Computed values

AuCuSn2 [P-3m1] by DFT-PBEsol → elastic Debye temperature θD 217.2 K
AlCo2Mo [P4/mmm] by DFT-r2SCAN → elastic Debye temperature θD 612.6 K
BeHf3 [P63/mmc] by PET-OMAD-S (machine-learned potential) → elastic Debye temperature θD 217.3 K
MoSrS4 [I41/a] by DFT-PBEsol → elastic Debye temperature θD 199.3 K